Calculations on InBN2 [P-4m2] with HSE06@PBE yield a calculated lowest direct band-gap energy E_dir of 1.800 eV.

Calculations on Co2Ni3Si10 [Immm] (+1.5% [100] uniaxial strain) with SevenNet-l3i5 (machine-learned potential) yield a volume of 13.1 Å^3/atom.

Calculations on Hf2SnPtS8 [P2/m] (-1.6% [100] uniaxial strain) with PET-OMAD-S+D3(BJ) (machine-learned potential) yield an E_strained − E_unstrained of 2.080 meV atom⁻¹ and an axial stress under uniaxial loading (tensile positive) of -2.085 GPa.

With TPSS, we obtain for chalcopyrite magnesium silicon nitride (+3% strain along [110], no Poisson relaxation) a calculated energy band gap of 3.54 eV. In the lab, unstrained MgSiN2 (Pna21) shows a band gap of 5.6 eV (X-ray emission and absorption).

Calculations on TaNbS4 [P-6m2] with rVV10 yield a B0 of 53 GPa.

With PBE, we obtain for InGaO3 [Pnma] a density of 7.004 g/cm^3, a mean nearest-neighbour distance of 2.043 Å, a cell parameter a of 5.412 Å, a unit-cell parameter b of 7.823 Å, a c of 5.209 Å and an In-site bond length averaged over the 6 nearest neighbours of 2.259 Å.

Calculations on Hf3ZrO8 [Immm] with MACE-MPA-0 (machine-learned potential) yield an E_form of -3.65 eV atom⁻¹.

Calculations on ScBa2NbO6 [P4/mmm] (+4.5% biaxial (001) strain at constant perpendicular cell length) with PET-MAD-S 1.6 (machine-learned potential) yield an E_strained − E_unstrained of 58.05 meV atom⁻¹ and an average in-plane stress (tensile positive) of 13.32 GPa.